Simulation summary

We ran r2SCAN on ZrCuZn (P63/mmc) and found that its optical reflectivity R at 450 nm is 55 %, its optical reflectivity R at 550 nm is 67 %, its optical reflectivity R at 633 nm is 67 % and its optical reflectivity R at 650 nm is 65 %.
When Ba2PdSb2 (C2/m) is calculated with r2SCAN+rVV10, the optical reflectivity R at 450 nm is 36 %, the optical reflectivity R at 550 nm is 38 %, the optical reflectivity R at 633 nm is 37 % and the optical reflectivity R at 650 nm is 37 %.